{"formula": "P substituting for Si at the (211) twin boundary in C11b WSi2", "case": "substituting for Si 3.4 Å from the boundary plane, one solute atom per 0.85 nm²", "xc": "r2SCAN", "remark": "not checked against measurements", "segregation energy from a substitutional site in bulk WSi2 (negative if bound) [eV]": -0.11}